Simulation summary

[HSE06+D3] GaSbTe [#166]: net moment = 0.0 μB/atom
[DFT-r2SCAN] TiZr₂O₆ [#60]: density = 5.51 g/cm³, energy above competing phases = 16 meV/atom
[DFT-r2SCAN] ZnAg₂O₂ [#92]: energy of formation = -0.7 eV/atom
[DFT-r2SCAN] BeCo₃Si₄ [#160]: logarithmic mean energy of the phonons that couple = 23.8 meV, London penetration depth without defects in r2SCAN = 53 nm, coherence length without defects in r2SCAN = 95 nm, spread of the superconducting gap over the Fermi surface in r2SCAN = 65 %, product of λ and the phonons' mean square energy in r2SCAN = 596 meV²
[DFT-r2SCAN] (2 0 1)-oriented ReTi₂B₂ surface [#127]: work function = 4.5 eV
[DFT-r2SCAN] InCl₃ (indium(III) chloride) [#12]: density = 3.27 g/cm³, cohesive energy = 2.97 eV/atom; vs experiment: density 3.45 g/cm³ (monoclinic, 293 K), cohesive energy 2.92 eV per atom (heats of formation)
[r2SCAN+rVV10] ordered Mg₀.₂₅Cd₀.₇₅Te [#38]: volume = 34 Å³/atom
[DFT-r2SCAN] ZnGeP₂ (ZGP) [#33], (1 1 0) slab: surface energy = 0.8 J/m2
[r2SCAN+U] Fe₂SiO₄ (ferrous orthosilicate) [#62]: energy of formation = -2.2 eV/atom; vs experiment: formation enthalpy -1438 kJ/mol (fayalite, 298.15 K)
[DFT-r2SCAN] MgSi₄C₄ [#187]: volume = 11 Å³/atom
[DFT-PBEsol] Cs2RbBi2NbV2O12 [C2/c]: shear modulus = 24 GPa, Young's modulus = 60 GPa
[r2SCAN, for the best-conducting or the mean polarisation] NbMg₃N₃F [#221]: energy of the lowest plasmon for the best-conducting or the mean polarisation = 1.93 eV
[rev-vdW-DF2] Y₃C₆Te₄ [#164]: density = 4.93 g/cm³, energy above competing phases = 60 meV/atom, states at Fermi level = 0.15 per eV per atom
[DFT-HSE06] InScTe₃ [#36]: calculated least direct gap = 1.27 eV
[DFT (LDA)] Lu4NiN3 [P4mm]: density = 12.16 g/cm³, energy above competing phases = 52 meV/atom, states at Fermi level = 0.19 per eV per atom
[r2SCAN+U] Al₂Fe₂As₂O₉ [#55]: largest atomic moment = 3.95 μB, magnetisation = 0.00 T, lead of parallel spins over the best other order = -15 meV per magnetic atom
[DFT-r2SCAN] Fe2CoNi [P2/m], (11-2) surface: work function = 4.8 eV